Crystal	Symmetry	Case	Theory	Remark	Result
α-aluminum(III) oxide	R-3c	Y_Al–Mg_Al, charge 0, spin 1/2, about C1 symmetry	PBEsol on HSE06 geometries	-	N↑ − N↓ summed over all Al atoms -0.01 electrons; N↑ − N↓ summed over all Mg atoms 0.00 electrons; N↑ − N↓ summed over all O atoms 0.99 electrons; N↑ − N↓ summed over all Y atoms 0.01 electrons
diamond cubic elemental silicon	-	Se_Si–Ge_Si, charge +1, spin 1/2, about C3v symmetry, nucleus: Ge with 3 Si at 2.37 to 2.38 Å and 1 Se at 2.66 Å, part of the defect and with the most spin	PBEsol on HSE06 geometries	probably depends on the cell's size; the isotropic part lacks core polarization	isotropic hyperfine coupling A_iso of the ⁷³Ge nucleus -4.98 MHz; anisotropic ⁷³Ge hyperfine coupling constant b (A∥ = a + 2b) -5.63 MHz
interstitial O near the interface of amorphous HfO2 on amorphous InGaZnO4	-	0.0 Å into the amorphous HfO2 from interface 1, bonded to 2 O at charge +2, bonded to 1 Ga + 1 Hf + 1 Zn at charge -2	TASK	one site in one model; the glass itself may hold the carrier; includes a wider rearrangement of the stack; the defect moves or rebonds away from this site; not converged with the cell's size; its depth differs with its charge; the same calculation in HSE06 missed its lab check	defect level (0/-2) above EV of a-InGaZnO4 0.91 eV
wurtzite aluminium nitride	-	C_Al defect, net spin 1 μB at charge -2 and 0 μB at charge -3, in a metastable form at charge -2	HISS	one charge is never the lowest (negative U); such barriers missed their lab check, and real ones can be far lower	classical electron capture barrier at charge -2 from the configuration coordinate diagram 0.02 eV; Marcus barrier for electron capture in charge state -2 0.03 eV
cubic yttrium sesquioxide	Ia-3	H_i–H_i, charge -1, spin 1/2, about C3 symmetry, nucleus: Y with 6 O at 2.27 to 2.31 Å, 4.36 Å from the atom with the most spin, mean of 3 alike	r²SCAN on HSE06 geometries	this charge is never the stable one	spin density integrated over the atom's Voronoi cell 0.002 electrons
a-InGaZnO (In:Ga:Zn = 1:3:6)	-	O atom (bonded to 4 Zn; 3.94 Å from the defect) at an O vacancy (charge +2; the missing O was bonded to 1 Ga and 3 Zn; nearest metals Zn at 2.2 Å, Ga at 2.3 Å, Zn at 2.5 Å, Zn at 2.6 Å and Ga at 3.1 Å)	LAK on r²SCAN geometries	such values missed their lab check; a learned potential made the glass; includes a lasting rearrangement of the glass; the sign means little, as η is near 1	C_Q(¹⁷O) -1.55 MHz
bare θ-TaN(0001), ending in Ta	-	surface Ta atom (bonded to 3 N, and to Mo of the adsorbate; level with the adsorbate-free surface's top heavy atom) beside reacted MoCl5 (split into Cl2Mo (on Ta) and 3 × Cl (on Ta)), coverage 1.12 per nm²	r²SCAN on r²SCAN+rVV10 geometries	the surface is metastable, as it has a lower form; other products may be lower	ground-state Bader charge of Ta 0.85 e; Bader atomic charge q(Ta) in the core-hole final state, hole charge counted 0.13 e
clean (110) facet of RuO2	-	ordered monolayer of the sulfonic acid C12H26O3S (R-SO3H → RSO3* + H*, R = dodecyl, H* on a surface anion), 3.4 molecules per nm², 2 per cell	r²SCAN+rVV10 on rev-vdW-DF2 geometries	not checked against measurements; r2SCAN+rVV10's magnetism here may be an artefact; without spin, though the layer may be magnetic	per-molecule reaction energy ΔEr (from the uncoated surface and gaseous reactant, ΔEr < 0 favorable) -3.73 eV
H2O2 + SiF2(OH)2 → H2O + SiF2(OH)(OOH) (in water)	-	undissociated molecules at 1 mol/L in pure water, no explicit solvent	ωB97M-V/C-PCM//B3LYP-D4	checked against only a few measurements	ΔrG(25 °C) 34.5 kJ mol⁻¹
titanium(IV) carbide (TiC)	Fm-3m	Be_i defect	DFT-r2SCAN	not checked against measurements	solution energy of Be relative to bulk Be 2.37 eV
CH3I* → CH3* + I* on the Si-terminated Mo5Si3(110) surface	-	-	r²SCAN+rVV10//rev-vdW-DF2	the same calculation in rev-vdW-DF2 missed its lab check	intrinsic activation energy of the surface step, from the adsorbed reactant 0.68 eV; apparent activation barrier, referenced to the gas-phase reactant -0.32 eV
a-InGaZnO (In:Ga:Zn = 10:1:1)	-	In atom (bonded to 6 O; 3.50 Å from the defect) at interstitial H (charge -1; as a hydroxyl; nearest metals Ga at 2.7 Å, Zn at 2.7 Å, In at 2.8 Å, In at 3.0 Å and In at 3.2 Å)	HSE06 on r²SCAN geometries	such values missed their lab check, which had only other elements; a learned potential made the glass; it may ionize in a larger cell; metals trap two of the electrons, and in HSE06 such forms are almost never as stable as charge +1; includes a lasting rearrangement of the glass	¹¹⁵In C_Q -222 MHz
α-cristobalite SiO2(101) with 4.9 single silanols per nm²	-	F atom (in a molecule with no bond to the surface; bonded to I; F-I 1.89 Å; one of 4 alike) of intact adsorbed IF5, coverage 0.61 per nm²	r²SCAN ΔSCF on r²SCAN+rVV10 geometries	its lab check passed, but had no case like this	F 1s core ionization energy (relative to the vacuum level of the surface with no adsorbate, calibrated using one experimental peak) 691.65 eV
Zn-doped AlP (F-43m, 3.8×10²⁰ cm⁻³, 1.56% of Al sites substituted)	-	periodic array of neutral dopants, at the undoped r2SCAN lattice, no spin-orbit coupling	DFT-r2SCAN	not checked against measurements	hole Fermi energy Ev − EF of the undoped host at equal hole density in the rigid-band approximation 0.080 eV; density of states at the Fermi energy for a rigid-band model of the pristine host with equal hole density 6.9e+21 per eV per cm³
gaseous MoCl4	-	name: molybdenum tetrachloride	binary-encounter-Bethe (BEB) theory on G0W0 levels//ωB97X-D3(BJ)	not checked against measurements	total ionisation cross section σ_ion for 70 eV electrons 18.2 Å²; total ionisation cross section σ_ion for 100 eV electrons 17.5 Å²; total ionisation cross section σ_ion for 200 eV electrons 13.6 Å²; total ionisation cross section σ_ion for 500 eV electrons 7.86 Å²; total ionisation cross section σ_ion for 1000 eV electrons 4.73 Å²
hydroxyl-terminated beta-Ga2O3 (010) surface carrying 5.8 OH/nm² at terminal sites and 5.8 OH/nm² at bridging sites	-	F atom (in F5W; bonded to W) of the adsorbed product of the step O-H* + WF6 → O-WF5* + HF, coverage 0.73 per nm²	r²SCAN on r²SCAN+rVV10 geometries	the product may have lower forms	ground-state Bader charge of F -0.63 e
monoclinic HfO2	P21/c	Mg on Hf's site next to S on O's site, charge +1, spin 1/2, on the O site with 3 Hf at a mean 2.08 Å, about C1 symmetry, nucleus: O with 3 Hf at 2.07 to 2.13 Å and 1 S at 2.36 Å, 2.36 Å from the atom with the most spin	DFT-HSE06	this charge is never the stable one	spin-up minus spin-down p occupation in the atom's PAW sphere 0.047 electrons
NiAl (CsCl-type) Σ9[1-10](221) STGB with Mn on Ni sites	-	1.35 solute atoms per nm²	RPBE	not checked against measurements; a lower structure may exist	segregation energy at the most favourable site relative to the corresponding bulk NiAl site, negative if bound -0.43 eV
O vacancy near the monoclinic-HfO2(001)/amorphous-SiO2 interface	-	1.5 Å into the monoclinic HfO2 from interface 1, at a site bonded to 3 Hf	DFT-r2SCAN	one site in one model; a lower state of another sort isn't counted; the same calculation in HSE06 missed its lab check	E(+2/+1) − Ev, m-HfO2 2.59 eV
a-InGaZnO (In:Ga:Zn = 3:1:2)	-	O atom (bonded to 2 In and 2 Zn; to 1 In and 3 Zn without the defect; 2.92 Å from the defect) at interstitial H (charge -1; as a hydroxyl; nearest metals In at 2.5 Å, In at 2.6 Å, Zn at 2.6 Å, Zn at 2.7 Å and Zn at 2.7 Å)	DFT-r2SCAN	not checked against measurements; a learned potential made the glass; metals trap two of the electrons, and in HSE06 such forms are almost never as stable as charge +1; includes a lasting rearrangement of the glass; without the cell's charged background, about 0.2 eV higher per unit of positive charge; with the core hole its sign may differ	initial-state O 1s core-level binding energy shift relative to the O average in the defect-free film -0.21 eV; initial-state contribution to the O 1s binding energy shift, referenced to the same atom with no defect present -0.15 eV
molybdenum (Mo)	Im-3m	(100) cleavage through a layer of interstitial H, 5.03 H per nm² or 1 per 2 primitive cells of the plane, neutral cell, cut between atomic planes 1.58 Å apart, with H in the crystal before cleaving	DFT-r2SCAN	r2SCAN probably overstates the clean faces' magnetism	Bader charge on H -0.54 e; nearest H–Mo separation 1.837 Å
a-InGaZnO (In:Ga:Zn = 1:3:2)	-	O atom (bonded to 2 Ga and 1 Zn; 2.99 Å from the defect) at interstitial H (charge +1; as a hydroxyl; nearest metals Zn at 2.4 Å, In at 2.5 Å, Zn at 2.6 Å, Ga at 2.8 Å and Zn at 3.5 Å)	HSE06 on r²SCAN geometries	such values missed their lab check; a learned potential made the glass	C_Q(¹⁷O) 5.92 MHz
a-InGaZnO (In:Ga:Zn = 4:1:1)	-	In atom (neighbours O at 2.06, 2.18, 2.20, 2.20 and 2.55 Å; H at 1.87 Å; nearest metal In at 3.14 Å; 1.87 Å from the defect) at an O vacancy holding two H (charge 0; as two H on metals; the missing O was bonded to 4 In; nearest metals In at 2.1 Å, In at 2.2 Å, In at 2.3 Å, In at 2.4 Å and Ga at 3.2 Å)	LAK on r²SCAN geometries	such values missed their lab check, which had only other elements; a learned potential made the glass	¹¹⁵In C_Q 236 MHz; ηQ 0.41
monoclinic ZrO2	P21/c	Si on Zr's site next to a vacancy of O, charge +1, spin 1/2, on the O site with 3 Zr at a mean 2.09 Å, about C1 symmetry, nucleus: O with 4 Zr at 2.16 to 2.35 Å, 5.96 Å from the atom with the most spin	r²SCAN on HSE06 geometries	this charge is never the stable one	¹⁷O NQCC -1.17 MHz; spin density integrated over the atom's Voronoi cell 0.013 electrons